{"formula": "MnV", "sg": "Pm-3m", "xc": "r2SCAN-L", "theoretical electronic band gap [eV]": 0.00}
{"formula": "trigonal Pb4GeSi7", "sg": "P3m1, No. 156", "case": "at 4 GPa", "xc": "DFT (PBEsol)", "theoretical electronic band gap [eV]": 0.00}
{"formula": "cubic ZnTe", "xc": "PBEsol+D3(BJ)", "theoretical electronic band gap [eV]": 1.41, "experiment": "band gap = 2.26 eV (bulk)"}
{"formula": "orthorhombic In2Al2PAs3", "sg": "Cmm2, No. 35", "case": "-1.5% (001) biaxial strain", "xc": "GLLB-SC", "theoretical electronic band gap [eV]": 1.81}
{"formula": "trigonal Cs2MnF6", "sg": "P-3m1, No. 164", "case": "-1% (0001) biaxial strain", "xc": "DFT (r2SCAN)", "theoretical electronic band gap [eV]": 3.48}
{"formula": "tetragonal KLiCrO4", "sg": "I-4, No. 82", "case": "+2% biaxial strain in (001), no Poisson relaxation", "xc": "hybrid DFT (HSE06)", "theoretical electronic band gap [eV]": 4.58}
{"formula": "rhombohedral Ti2SSeTe2", "sg": "R3m, No. 160", "case": "cell parameters taken from Mo2SSeTe2", "xc": "HSE03+SOC", "theoretical electronic band gap [eV]": 0.00}
{"formula": "orthorhombic Sc7Ge2Te2", "sg": "Imm2, No. 44", "case": "+1.5% uniaxial deformation along [001]", "xc": "DFT (LDA)", "theoretical electronic band gap [eV]": 0.00}
{"formula": "α-Bi2O3", "case": "+2% uniaxial deformation along [100]", "xc": "DFT (PBEsol)", "theoretical electronic band gap [eV]": 2.03, "experiment": "unstrained Bi2O3 (α, monoclinic, P21/c): band gap = 2.85 eV"}
{"formula": "tetragonal BaRuO4", "sg": "I41/amd, No. 141", "xc": "hybrid DFT (HSE06)", "theoretical electronic band gap [eV]": 2.42}
{"formula": "monoclinic Mg2ZrSnN4", "sg": "P2/m, No. 10", "xc": "EV93", "theoretical electronic band gap [eV]": 1.77}
{"formula": "monoclinic Ag4In3Sn3", "sg": "P2/c, No. 13", "xc": "N12", "theoretical electronic band gap [eV]": 0.00}
{"formula": "rhombohedral CuAu2Sn4", "sg": "R-3m, No. 166", "xc": "DFT (LDA)", "theoretical electronic band gap [eV]": 0.00}
{"formula": "FeGaO4", "sg": "I41md", "case": "+1.6% biaxial strain in the (001) plane, other dimensions held", "xc": "HSE12s", "theoretical electronic band gap [eV]": 0.00}
{"formula": "orthorhombic InGa3PNAs2", "sg": "Pmm2, No. 25", "xc": "hybrid DFT (HSE06)", "theoretical electronic band gap [eV]": 0.52}
{"formula": "monoclinic PbCd2ZnSe4", "sg": "Cm, No. 8", "case": "+0.8% (010) biaxial strain", "xc": "B3LYP", "theoretical electronic band gap [eV]": 1.24}